| Compound | Symmetry | Functional | Cell volume per atom [Å³ per atom] |
|---|---|---|---|
| CePu2N4 | Fd-3m | r²SCAN | 16.6 |
| RbK3Na2Cl6 | No. 12 | r2SCAN+rVV10 | 28.3 |
| HfAgIn2 | P4/mmm | r²SCAN | 20.4 |
| Nb2MoO6 | No. 12 | r2SCAN+U | 10.9 |
| Sr2TbPaS6 | P21/c | r2SCAN+rVV10 | 25.9 |
| Na2Ba4Tc2O11 | No. 38 | r²SCAN | 15.3 |
| Hf4Sb3 | No. 220 | r²SCAN | 22.3 |
| Y5Co2Sb | No. 69 | r²SCAN | 24.8 |
| Pd4Cu3Ga | No. 139 | r²SCAN | 13.4 |
| AgGa2Al5 | I4/mmm | r²SCAN | 16.3 |
| ZnIn6Sn2 | C2/m | r²SCAN | 25.5 |
| Rb3Pb2Br2Cl5 | I4/mmm | r2SCAN+rVV10 | 36.5 |